Computed values

[CCSD(T)//ωB97X-D3(BJ)] gaseous Mn(CO), name: carbonylmanganese (remark: not checked against measurements): ionization energy without geometry relaxation = 7.38 eV, adiabatic electron affinity (AEA) = 0.13 eV
[LAK on r2SCAN geometries] amorphous mixed oxide of indium, gallium and zinc in the atomic proportions 1:3:2, Ga atom (neighbours O at 1.79, 1.82 and 1.83 Å; nearest metal In at 2.87 Å; 2.52 Å from the defect) with the most spin in its sphere at an O vacancy holding one H (charge 0; as H on metal; the missing O was bonded to 2 Ga and 1 Zn; nearest metals Ga at 1.9 Å, Zn at 1.9 Å, Ga at 2.5 Å, Ga at 3.2 Å and In at 3.4 Å) (remark: a learned potential made the glass; this form is never the stable one in HSE06): Ns↑ − Ns↓ in the atom's PAW sphere = 0.058 electrons, α minus β p-electron population in the atom's PAW sphere = 0.080 electrons, atomic d spin population ρd within the PAW radius = 0.015 electrons
[DFT-HSE06] hexagonal BN, ruthenium at an interstitial site (remark: a lower state may be missing; this method missed its lab check on levels): emission linewidth at 300 K for hole capture by the 0 charge state = 0.63 eV
[DFT-r2SCAN] Cu_Ga-H complex near the a-Al2O3/a-InGaZnO4 interface, within non-crystalline InGaZnO4, 1.9 Å from interface no. 1 (remark: one site in one model; includes a wider rearrangement of the stack; not checked against measurements): H binding energy relative to interstitial H 4.7 Å into a-InGaZnO4, positive if bound, EF at midgap of a-InGaZnO4 = 0.08 eV
[DD-r2SCAN] α-quartz SiO2 [No. 154], nitrogen dopant on an oxygen site, energetically preferred configuration in each charge state (remark: the supercell may bias an open shell's anisotropy; not checked against measurements): P_min (q = +1, EF at VBM), lowest principal value of the elastic dipole tensor Pij (P > 0 for expansion) = -1.0 eV, elastic dipole tensor, middle principal component, q = +1, EF at VBM, positive if the defect expands the lattice = 1.4 eV, P_max(q = +1, EF = E_VBM), largest eigenvalue of the elastic dipole tensor (positive = expansion) = 2.1 eV
[DFT-r2SCAN] amorphous mixed oxide of indium, gallium and zinc in the atomic proportions 4:2:3, O atom (bonded to 1 In, 1 Ga and 1 Zn at 1.83 to 2.03 Å), quenched structure 4, no defects (remark: such values missed their lab check; a learned potential made the glass): ¹⁷O QCC (C_Q) = 4.09 MHz, quadrupolar asymmetry parameter ηQ = 0.45
[HSE06 on r2SCAN geometries] amorphous InGaZnO4 with a low mass density of 5.24 g cm⁻³, O atom (bonded to 3 Ga at 1.85 to 1.91 Å), quenched structure 7, no defects (remark: such values missed their lab check; a learned potential made the glass): ¹⁷O QCC (C_Q) = 6.63 MHz
[HSE06 on r2SCAN geometries] non-crystalline Ga-Zn oxide of metal composition Ga:Zn = 1:5, Zn atom (bonded to 4 O; 3.64 Å from the defect) at interstitial H (charge -1; as H on metal; nearest metals Zn at 1.6 Å, Zn at 1.7 Å, Zn at 2.2 Å, Zn at 2.8 Å and Zn at 3.2 Å) (remark: such values missed their lab check; a learned potential made the glass; usually not the lowest form at this charge; includes a lasting rearrangement of the glass): ⁶⁷Zn C_Q = -13.5 MHz
[a collision-limit estimate on ωB97M-V//PBE0-D3(BJ)] gas-phase reaction SnMe3(OPh) → SnMe3 + OPh (remark: not checked against measurements): log10 of the upper limit to the high-pressure-limit rate constant (s⁻¹) at 200 °C = -13.2, log10 of the upper limit to the high-pressure-limit rate constant (s⁻¹) at 300 °C = -7.5, log10 of the upper limit to the high-pressure-limit rate constant (s⁻¹) at 400 °C = -3.6
[RPBE//r2SCAN+rVV10] originally pristine β-phase Si3N4(10-10) surface that has adsorbed 2.3 HF per square nanometer, simulation cell with a 1.32 nm² cross-section parallel to the surface (remark: a rebuilt layer, which a real surface needn't reach): shift of the vacuum level from the unmodified surface, relative to the potential deep in the slab = -0.25 eV
[r2SCAN+rVV10] 4-hydroxypent-3-en-2-one (acetylacetone enol) adsorbed on the bare In0.5Ga0.5As (110) facet, not dissociated, surface concentration 0.69E14 cm-2 (remark: this method missed its lab check; the alloy is an ordered stand-in): adsorption energy, defined as E(adsorbate/surface) − E(surface) − E(free adsorbate) = -1.09 eV
[DFT-HSE06] ordered Hf0.5Zr0.5O2 [No. 7], antimony dopant on a hafnium site, polar orthorhombic phase, Hf and Zr in alternate (001) planes, charge -2, spin 1/2, about C1 symmetry, nucleus: Hf with 7 O at 2.01 to 2.22 Å, 3.44 Å from the atom with the most spin (remark: hardly checked against measurements for such a metal; this charge is never the stable one; a lower, rearranged state exists; the isotropic part lacks core polarization): ¹⁷⁷Hf Fermi contact hyperfine interaction = 14.1 MHz, dipolar ¹⁷⁷Hf hyperfine coupling constant T (A∥ = a_iso + 2T) = -0.73 MHz
[DFT-HSE06] m-ZrO2, oxygen–hydrogen complex (O_i–H_i), energetically preferred configuration in each charge state (remark: not checked against measurements): Ω_rel for q = -1 with EF at the valence-band maximum = 3.8 Å^3, Ω_rel for q = -1 with EF at the conduction-band minimum = 4.3 Å^3, sensitivity of the defect formation energy to biaxial tensile strain in the (001) plane, charge state -1, electron chemical potential at the VBM = -36 meV/%, formation energy change per unit tensile strain under [100] uniaxial stress, q = -1, EF at the valence band maximum = 4 meV/%
[HSE06 on r2SCAN geometries] non-crystalline In-Zn oxide of metal composition In:Zn = 2:1, In atom (neighbours O at 2.02, 2.04, 2.29, 2.30 and 2.31 Å; nearest metal Zn at 3.11 Å; 5.12 Å from the defect) at an O vacancy holding one H (charge 0; as H on metal; the missing O was bonded to 3 In; nearest metals In at 1.7 Å, Zn at 2.4 Å, In at 2.5 Å, Zn at 2.5 Å and Zn at 3.2 Å) (remark: not checked against measurements; a learned potential made the glass; the structure isn't a minimum in HSE06; it may ionize in a larger cell; this method's Ga and In couplings were 30 to 70% too small in two measured radicals; the isotropic part lacks core polarization; this form is never the stable one in HSE06): ¹¹⁵In Fermi contact hyperfine coupling = 20.7 MHz, principal ¹¹⁵In hyperfine coupling constant of least magnitude = 20.3 MHz, middle eigenvalue of the In-115 hyperfine matrix (ordered by magnitude) = 20.4 MHz, ¹¹⁵In hyperfine interaction along the principal axis of strongest coupling = 21.4 MHz
[r2SCAN+rVV10] free-standing wurtzite (P6_3mc) AlN(0001) slab with 6 cation layers, cell: 2×2, cell area: 33 Å², adsorbates per cell: 4 × (Cl⁻ on positive face + H⁺ on negative face) (remark: not checked against measurements; unsure, as the film's gap is nearly or fully closed in r2SCAN+rVV10; sensitive to the arrangement of H): vacuum level of the positively polarized surface relative to the negatively polarized surface = 4.90 eV
[r2SCAN+rVV10] orthorhombic (Pca2_1) Hf0.5Zr0.5O2(001) ferroelectric capacitor with Hf(0001) electrodes at zero bias, hcp hafnium strained onto a cation-ordered film of 8 cation planes, sharp-interface monodomain model, polarization relative to the cubic CaF₂-type structure (remark: not checked against measurements): bulk-averaged out-of-plane polar cation–anion offset Δz_bulk = 0.29 Å
[optB88-vdW//rev-vdW-DF2] the reaction MoF6* → MoF5* + F* on Mo(110) precovered with 7.1 F per nm², 1.12 nm² cell (remark: the same calculation in rev-vdW-DF2 missed its lab check on clean surfaces' barriers; the layer rearranges into a higher form than its reference, and a lower one may exist; an adsorbed state may be short-lived; no saddle, as the path falls straight to the products; further bonds break past the saddle): peak energy of the proposed reaction pathway with respect to the adsorbed reactant = 0.07 eV
[r2SCAN with semicore states] amorphous mixed oxide of indium, gallium and zinc in the atomic proportions 1:1:4, Zn atom (bonded to 5 O at 1.99 to 2.23 Å), quenched structure 1, no defects (remark: such values missed their lab check; a learned potential made the glass): ⁶⁷Zn C_Q = -14.2 MHz
[ωB97X-D3(BJ)] SiBr3 + HBr abstraction channel of the gas-phase H + SiBr4 reaction: reacting Si-Br bond length in reactant 1 = 2.18 Å, Mayer bond order (MBO) of the reactive Si–Br bond in the first reactant = 1.26, q_Hirshfeld(Si) in the first reactant = 0.25 e
[LAK + Boltzmann transport with a constant mean free path] Al2CaSi2 [No. 164], relaxed using the r2SCAN functional (remark: not checked against measurements; its Fermi surface is small, so slight doping could change this greatly): transverse orbital magnetoresistance ratio averaged over three axes for field times mean free path of 100 T nm = 6.7 %, transverse orbital magnetoresistance ratio averaged over three axes for field times mean free path of 1000 T nm = 290 %, orbital LMR at B × MFP = 100 T nm (mean of three axes) = 1.8 %, orbital LMR at B × MFP = 1000 T nm (mean of three axes) = 18 %
[r2SCAN+rVV10] hydroxyl-terminated monoclinic HfO2(-111) with 2.3 terminal and 2.3 bridged OH per nm², band of the bend of OH bonded to two Hf (the highest in wavenumber of 4 such; one mode per cell) at the reacting site after the step O-H* + Hf(OMe)4 → O-Hf(OMe)3* + MeOH, cell covering 1.3 square nanometres (remark: such values missed their lab check in r2SCAN+rVV10; the product may have lower forms): harm. freq. = 1026 cm⁻¹, harmonic frequency ω of the deuterated analog (D for H) = 750 cm⁻¹
[scalar-relativistic Hartree-Fock] Ru–Cs pair (neutral atoms, isolated), lowest-energy electronic solution found, head-on encounter, energy as ECM (remark: not checked against measurements): turning-point distance for a collision energy of 3 eV = 2.235 Å, turning-point distance for a collision energy of 10 eV = 1.821 Å, turning-point distance for a collision energy of 30 eV = 1.537 Å, turning-point distance for a collision energy of 100 eV = 1.245 Å, turning-point distance for a collision energy of 300 eV = 0.987 Å, turning-point distance for a collision energy of 1000 eV = 0.721 Å
[DFT-HSE06] tetragonal TiSrO3, hydrogen–vacancy complex (H_i–V_Sr), charge 0, spin 1/2, about C1 symmetry, nucleus: O with 2 Ti at 1.90 to 2.06 Å and 2 Sr at 2.56 to 2.72 Å, 2.66 Å from the atom with the most spin (remark: this charge is never the stable one; some of the distortion may be the host's own): isotropic hyperfine interaction with the oxygen-17 nucleus = -10.3 MHz, ¹⁷O anisotropic hfi parameter (A∥ − a)/2 = -11.6 MHz, oxygen-17 quadrupole coupling constant (QCC) = -1.88 MHz, electric field gradient asymmetry parameter = 0.75, site spin magnetisation (Voronoi-cell integration) = 0.068 electrons, Ns↑ − Ns↓ in the atom's PAW sphere = 0.002 electrons
[ωB97X-D3(BJ)] gaseous Ru(CO)3(CNMe)⁺, doublet, cation of: tricarbonyl(methyl isocyanide)ruthenium: min. Ru-C distance (centre to ligand) = 1.971 Å, longest Ru–C distance from the central atom to a ligand = 2.055 Å, minimum C-Ru-C angle = 89 degrees, ∠(C–Ru–C)_max = 180 degrees
[scalar-relativistic r2SCAN] an isolated pair of neutral P and Pt atoms, lowest electronic state found, positive if the Pt end is positive: dipole moment function μ(R) at R = 2 Å = 0.47 D
[B3LYP-D4/C-PCM] TS2 of the aqueous In(OH)2(H2O)-OIn(OH)2(H2O) + F⁻ reaction (In–O cleavage, cluster model of In2O3), 3 further explicit waters, etchant at 1 mol/L, a path on which the metal first binds the new group; at this point: In-O breaks: In-O bond distance (bond to the leaving group) = 2.936 Å, unsigned wavenumber of the imaginary mode = 111 cm⁻¹
[PW6B95-D3(BJ)//ωB97X-D3(BJ)] the gas-phase oxidative addition RhCl(PF3)2 + H2O → RhH(OH)Cl(PF3)2 (remark: the same calculation in ωB97M-V missed its lab check on activation energies): ΔH‡(298 K) relative to separated reactants on the singlet surface = 73.3 kJ/mol
[HSE06 (relaxed in HSE06)] V_O containing one H in amorphous In_5Ga_1Zn_6O_x (remark: a learned potential made the glass; not checked against measurements): site-to-site variation (standard deviation) of the reaction energy per H, vacancy (q = 0) filled from H2 gas to give the filled vacancy (q = +1), Fermi level at CBM = 0.33 eV, site-to-site variation (standard deviation) of the reaction energy per H, vacancy (q = +2) filled from H2 gas to give the filled vacancy (q = +1), Fermi level at CBM = 0.47 eV
[r2SCAN+rVV10] anatase TiO2 with 4 Ce for Ti in 8 formula units, one quasi-random cell, stress-free, space group P21 (remark: not checked against measurements; the anatase cell is probably only metastable; the anatase cell is partly reconstructed): fractional contribution of oxygen to the valence band edge = 0.86, fractional contribution of cerium to the valence band edge = 0.12, cerium character of the conduction-band-edge states = 0.98
[DFT-r2SCAN] 3C-SiC [No. 216], fluorine dopant on a carbon site, q = +1, with off-site relaxation of the fluorine atom (remark: its structure depends on the supercell's size): on-site force constant of F along the softest direction = 4.5 eV/Å², F self-force constant in the principal direction of intermediate stiffness = 7.5 eV/Å², largest eigenvalue of the on-site force-constant matrix of F = 10.9 eV/Å²
[PBE0-D3(BJ)//ωB97X-D3(BJ)] the gas-phase dissociative ionization e⁻ + GeOBr2 → GeOBr⁺ (rearranged) + Br + 2 e⁻ (remark: not checked against measurements): thermochemical threshold Eth(0 K) = 11.66 eV
[binary-encounter-Bethe (BEB) theory on Hartree-Fock orbitals with an ωB97M-V threshold] gaseous HfCl2(NEtMe), name: dichloro(ethylmethylamido)hafnium (remark: not checked against measurements; Hartree-Fock's electronic state may differ from DFT's): total electron ionization (EI) cross-section maximum = 20.3 Å², electron energy at the peak of the ionisation cross section = 72 eV